First-principles data

Bi₄Sb₂Se₃Te₆ (P3m1), neutral v_Bi (site 1 of 4), 45-atom cell by DD-RSH-CAM => theoretical widest gap near the Fermi level 0.339 eV, theoretical gap between filled and empty levels 0.000 eV
In₂GaBP₄ (Pm), neutral v_In (site 2 of 2), 32-atom cell by r2SCAN => theoretical widest gap near the Fermi level 0.381 eV, theoretical gap between filled and empty levels 0.000 eV
Cs₂BaSn₂Te₄ (C2/m), neutral v_Cs, 27-atom cell by AM05 => theoretical widest gap near the Fermi level 0.675 eV, theoretical gap between filled and empty levels 0.000 eV
ScGa₅Al₂N₈ (Cm) by HSE06 => theoretical widest gap near the Fermi level 3.683 eV, theoretical gap between filled and empty levels 3.683 eV